compound, case, method, remark, E_rel (reference: polar structure) [meV per 8-atom cell]
an NbOI2-type monolayer of NbOBr2, "in a form with the cell's two metals shifted opposite ways, on the polar form's lattice", r2SCAN+rVV10, not checked against measurements, 7.07